{"formula": "RuSi", "sg": "Pm-3m", "case": "B migration by the interstitial mechanism", "xc": "RPBE on rescaled r2SCAN geometries", "remark": "not checked against measurements", "migration barrier for diffusion in three dimensions (without zero-point energy) [eV]": 1.49, "migration barrier for diffusion in three dimensions (with zero-point energy from r2SCAN) [eV]": 1.45}
{"formula": "Er-doped wurtzite AlN with Er on 50% of cation sites", "case": "stress-free, one Al24Er24N48 SQS, homogeneous ferroelectric reversal along the path through the layered-hexagonal nonpolar reference", "xc": "HSE06 on r2SCAN+rVV10 geometries", "remark": "not checked against measurements", "switching barrier [meV per formula unit]": 140.7}